First-principles data

formula	space group	case	theory	remark	mean electron mass [electron masses]
MgNa₂SnSe₄	I-4, tetragonal	on the lattice of MgAg2SnSe4	PBEsol+SOC	-	0.26
Sr₆AsP₂At₃	C2/m, monoclinic	+1% uniaxial strain along [100]	r2SCAN	doubtful	0.45
C₅H₄F₂OS₂	C2/c, monoclinic	+1.5% biaxial strain in the (100) plane	r2SCAN+rVV10	doubtful	2.68
Rb3VTe4	I-43m	-	r2SCAN	-	1.02
SrY2F8	P4/mmm	-	mBEEF	-	0.77
Cu₃VO₄	P-3m1, trigonal	-	r2SCAN+D3(BJ)	doubtful	5.28
LaScH₂I₄	C2/m, monoclinic	-	r2SCAN+D3(BJ)	doubtful	1.86
K₃Rb₃H₄F₂	C2, monoclinic	-	PBEsol	-	0.63